DFT results

We ran LDA on SnCSi₆ (Pm) and found that its bulk modulus is 103 GPa.